Computed values

Crystal  Space group  Case  measured  Theory  Remark  Result
YScInN3  #107  neutral nitrogen vacancy defect (next to 4 In, 1 Sc and 1 Y), pure-element reservoirs, 30-atom supercell  -  PBEsol  -  formation enthalpy 1.8 eV
HfCo2  #227  cobalt-site iron, sublattice concentration 1/16  -  PBEsol  -  a 6.787 Å; average nearest-neighbor distance at the 6-coordinate dopant site 2.387 Å; atomic volume change ΔΩ/Ω0 0.786 %
inverse spinel MgGa2O4  #74  neutral oxygen vacancy defect (next to 3 Ga and 1 Mg), supercell size: 28 atoms  -  PBEsol  -  average outward relaxation of the first-neighbor shell around the defect -0.032 Å; maximum host-atom displacement Δr_max 0.257 Å
KLaO2  #166  lanthanum-site barium, sublattice concentration 1/7  -  PBEsol  -  a 3.711 Å; average nearest-neighbor distance at the 6-coordinate dopant site 2.628 Å; atomic volume change ΔΩ/Ω0 1.330 %
BaMgF2Cl2  Cm  O substituting for Cl (site 2 of 4), 1 in 8  -  PBE  -  total spin magnetic moment of the cell 1 μB; largest local magnetic moment (spin contribution) 0.615 μB
NbSe2  P63/mmc  sheet, 5 layers  -  PBE+D3(BJ)  -  average DOS within approximately ±0.2 eV of the Fermi level 0.873 states/eV per atom
WSTe  #186  isolated sheet, 1L  -  r2SCAN  doubtful  ionization potential 4.5 eV
CdZnS2  P3m1  Ag substituting for Cd, 1 in 9  -  PBEsol+D3  doubtful  total spin magnetic moment of the cell 0.498 μB; largest local magnetic moment (spin contribution) 0.087 μB
ordered W0.5Mo0.5Te1.5S0.5  -  isolated sheet  -  PBE  -  nearest-neighbor distance averaged over all atoms 2.575 Å; thickness between the outermost atoms 3.756 Å; a 3.449 Å; lattice parameter b 5.965 Å; average distance between S and its 3 nearest neighbours 2.431 Å; average distance between Te and its 3 nearest neighbours 2.730 Å
Bi2Te3  #166  isolated sheet, 3-layer-thick film  Bi2Te3 (R-3m): ionisation energy 5.3 eV (photoemission threshold)  r2SCAN+D3(BJ)  -  ionization potential 5.0 eV
(001) CaAg surface  #63  film thickness 18.3 Å  -  PBEsol  -  average DOS within approximately ±0.2 eV of the Fermi level 0.556 states/eV per atom
MnTe  Fm-3m  (110) surface, 7.9 Å film  -  PBEsol  not the ground state  surface formation energy 0.6 J/m2
ordered Mg0.25Zn0.75O  #38  neutral zinc vacancy defect (site 1 of 2), pure-element reservoirs, 32-atom supercell  -  r2SCAN  doubtful: it includes the strain energy of another functional's geometry  formation enthalpy 6.2 eV
ordered Ga0.25Al0.75As  #164  aluminum-site silicon (site 2 of 2), sublattice concentration 1/12  -  LDA  -  average DOS within approximately ±0.4 eV of the Fermi level 0.310 states/eV per atom
In5GaSb5As  #8  -  -  PBEsol  -  calculated electronic band gap 0.0 eV
ordered GaTe0.5Se0.375S0.125  #156  -  -  r2SCAN+D3(BJ)  -  a 3.900 Å; c-axis length 32.73 Å